NaBiZrTiO6 (No. 8) by revPBE (remark: doubtful: it includes the strain energy of another functional's geometry) -> energy of mixing from NaBiTi2O6 and NaBiZr2O6 in the C2/m structure 1.470 meV/atom